Calculated properties

LC-ωPBE run on C₄H₂₀B₄Cl₂P₂O₆ in P1̄, triclinic finished: calculated band-gap energy = 10.99 eV